Formula	Symmetry	Theory	Rb4Al5In–Rb4InGa5 mixing energy (Imm2 endmembers as reference) [meV per atom]
Rb4Al3InGa2	Imm2	HSE06	-19.27